Simulation summary

- one HCl molecule on free-standing monolayer h-BN with a triangular 16-atom hole (ten B and six N) whose 12 rim atoms are replaced by O, penetration transition state, optimized defect has two distinct faces, one denoted upper: HSE06-D3(BJ) on r2SCAN+rVV10 geometries calculated Γ-point energy gap E_g in a supercell with 112 sheet atoms 6.04 eV